Simulation summary

| crystal | space group | case | method | remark | net magnetization [Bohr magnetons per atom] |
|---|---|---|---|---|---|
| VBaF6 (11-20) surface | R-3m | t_film = 11.1 Å | HISS | - | 0.12 |
| Cr2Zr3N5 (1 0 0) surface | C2/m | t_film = 17.5 Å | DFT-PBEsol | - | 0.47 |
| V4NiCu3O14 | P1 | - | DFT-r2SCAN | - | 0.23 |
| Ni3Pd (11-20) surface | R-3m | t_film = 5.1 Å | DFT (LDA) | - | 0.62 |
| CuCoRu (10-10) surface | P-3m1 | t_film = 4.5 Å | HSE12 | doubtful: the run may have ended in a false, metastable or unconverged electronic or spin state | 0.96 |
| AlVO3 | P21/m | - | HISS | not the ground state | 0.40 |
| Ni2Pt2Co (11-20) surface | R3m | t_film = 6.6 Å | DFT-r2SCAN | - | 0.94 |
| Co16NbTi | C2/m | - | DFT-PBEsol | - | 1.12 |
| RhMnTiGe | - | (110) film, film thickness ~13 Å | DFT-PBEsol | - | 0.19 |
| La2RuAlO6 | R-3 | (11-20) surface, 11.1 Å film | DFT-PBEsol | - | 0.10 |
| YbMn2Ge2 | I4/mmm | (100) surface, 3.9 Å film | HISS | - | 1.64 |
| CoFeTe4 | P2/m | sheet, 1L | DFT-HSE06 | - | 0.33 |